Simulation summary

With r²SCAN, we obtain for TiMnIrSi in F-43m, cubic an elastic tensor component C11 of 456 GPa, an elastic tensor component C12 of 159 GPa and an elastic tensor component C44 of 131 GPa.